GaMgRu [Amm2], (100)-oriented surface, 6.3 Å thick film | r²SCAN+SOC | density of electronic states g(E) within roughly 0.2 eV on either side of the Fermi level 0.729 states/eV per atom
CoNi4Pt4 [I4/mmm], (100)-oriented surface, 7.9 Å thick film | HSE06 | density of electronic states g(E) within roughly 0.2 eV on either side of the Fermi level 0.292 states/eV per atom | DOS spin polarization near E_F -22.12 % | largest on-site spin moment 2.435 Bohr magnetons
GaNiSc2, (110) film, thickness: approx. 9 Å, indexing: ordered cell | r²SCAN | density of electronic states g(E) within roughly 0.2 eV on either side of the Fermi level 0.762 states/eV per atom
Al3RhSc3Sn2 [P-62m] | HSE06 (remark: doubtful) | density of electronic states g(E) within roughly 0.2 eV on either side of the Fermi level 0.228 states/eV per atom
HfIrMnRh [F-43m], (110)-oriented surface, 8.9 Å thick film | HSE06 | density of electronic states g(E) within roughly 0.2 eV on either side of the Fermi level 0.382 states/eV per atom | DOS spin polarization near E_F -17.01 % | largest on-site spin moment 4.407 Bohr magnetons
Ba5MgSr4 [P4/mmm], (101)-oriented surface, 8.6 Å thick film | r²SCAN+SOC | density of electronic states g(E) within roughly 0.2 eV on either side of the Fermi level 1.477 states/eV per atom
Hf2NbGa [P4/mmm], (110) surface, 7.3 Å film | BEEF-vdW | density of electronic states g(E) within roughly 0.2 eV on either side of the Fermi level 1.138 states/eV per atom
TiCoAl4 [Amm2] | vdW-DF3-opt2 | density of electronic states g(E) within roughly 0.2 eV on either side of the Fermi level 0.580 states/eV per atom
Nb4CrSi3 [I4/mcm], (101) surface, 6.6 Å film | GGA-PBEsol (remark: doubtful) | density of electronic states g(E) within roughly 0.2 eV on either side of the Fermi level 0.771 states/eV per atom | DOS spin polarization near E_F -3.16 % | largest on-site spin moment 2.014 Bohr magnetons
Mg4Pt3 [R-3m] | GGA-PBEsol | density of electronic states g(E) within roughly 0.2 eV on either side of the Fermi level 0.322 states/eV per atom | Voigt–Reuss–Hill shear modulus 39.05 GPa | E_VRH 103.8 GPa | single-crystal elastic constant C11 163.6 GPa | single-crystal elastic constant C12 85.78 GPa | single-crystal elastic constant C13 65.82 GPa
CaIr2Zr [P4/mmm], (110)-oriented surface, 4.5 Å thick film | LDA | density of electronic states g(E) within roughly 0.2 eV on either side of the Fermi level 0.617 states/eV per atom
TiVO3 [P21/m] | LDA | density of electronic states g(E) within roughly 0.2 eV on either side of the Fermi level 0.517 states/eV per atom | largest on-site spin moment 0.000 Bohr magnetons
ordered Ta2W0.5Mo0.5 [P4/mmm], (110)-oriented surface, 6.8 Å thick film | GGA-PBEsol | density of electronic states g(E) within roughly 0.2 eV on either side of the Fermi level 1.067 states/eV per atom
Ge3Y [Cmcm], (110)-oriented surface, 7.8 Å thick film | HSE06 | density of electronic states g(E) within roughly 0.2 eV on either side of the Fermi level 0.444 states/eV per atom
In6Mg2Sr [Immm], (100)-oriented surface, 6.7 Å thick film | r²SCAN+SOC (remark: doubtful: the cells may differ in a second way, such as a distortion that only some of them made, so their differences needn't come from the stated change) | density of electronic states g(E) within roughly 0.2 eV on either side of the Fermi level 0.529 states/eV per atom
GaPt4Zn3 [I4/mmm] | r²SCAN | density of electronic states g(E) within roughly 0.2 eV on either side of the Fermi level 0.195 states/eV per atom
AlGa2Ta [I4/mmm] | r²SCAN+SOC | density of electronic states g(E) within roughly 0.2 eV on either side of the Fermi level 0.144 states/eV per atom
AgCu5 [Cmmm], (010)-oriented surface, 5.5 Å thick film | r²SCAN+SOC | density of electronic states g(E) within roughly 0.2 eV on either side of the Fermi level 0.344 states/eV per atom
HfSe2SnTe2 [C2/m], (100)-oriented surface, 12.5 Å thick film | GGA-PBEsol | density of electronic states g(E) within roughly 0.2 eV on either side of the Fermi level 0.388 states/eV per atom
InRuSc2 [P4/mmm], (110)-oriented surface, 4.6 Å thick film | AM05 | density of electronic states g(E) within roughly 0.2 eV on either side of the Fermi level 0.677 states/eV per atom
Mn3SiTa2 [P63/mmc], (10-10)-oriented surface, 12.5 Å thick film | r²SCAN | density of electronic states g(E) within roughly 0.2 eV on either side of the Fermi level 0.710 states/eV per atom | DOS spin polarization near E_F 7.88 % | largest on-site spin moment 3.862 Bohr magnetons
Nb3V5 [Cmmm] | HSE06 | density of electronic states g(E) within roughly 0.2 eV on either side of the Fermi level 1.044 states/eV per atom
Hf5Te4 [I4/m], (101)-oriented surface, 10.5 Å thick film | r²SCAN | density of electronic states g(E) within roughly 0.2 eV on either side of the Fermi level 0.596 states/eV per atom
Sr2NiCu3Si2 [P3m1], (11-20) surface, 4.1 Å film | r²SCAN | density of electronic states g(E) within roughly 0.2 eV on either side of the Fermi level 0.584 states/eV per atom